First-principles data

C<sub>8</sub>H<sub>4</sub>N<sub>2</sub> (space group P2<sub>1</sub>/c) by r2SCAN+D3(BJ) => effective mass of electrons 2.33 m_0
PbCd<sub>6</sub>S<sub>7</sub> (space group R3m) by HSE => ρ<sub>calc</sub> 4.902 g cm⁻³, nearest-neighbor distance averaged over all atoms 2.567 Å, lattice constant a 4.189 Å, c 73.97 Å, average Pb-site bond length (4 nearest neighbors) 2.832 Å